Computed values

Formula; Space group; Theory; Result
orthorhombic ordered In₀.₇₅Al₀.₂₅Sn; Cmmm; WC; density of states within about 0.2 eV of the Fermi energy 0.500 states/eV per atom
tetragonal TaTiW₂; P4/mmm; EAM (force field); volume per atom 17 Å³ per atom